DFT results

triclinic Pd3Se2S4 (No. 2) by HSE06 => calculated Eg (direct) 1.97 eV
orthorhombic intermetallic Cs3AgSn4 (No. 40) by PBE => E_f -0.25 eV atom⁻¹